Computed values

Task: estimate the r2SCAN result for Dy2Fe3Ni [R-3m] (remark: 4f moments left out).
Answer: magnetic moment per atom 1.06 μB per atom

Q: What does r2SCAN give for Hf6NiTe2 [P-62m]?
A: The magnetic moment per atom is 0.00 μB per atom.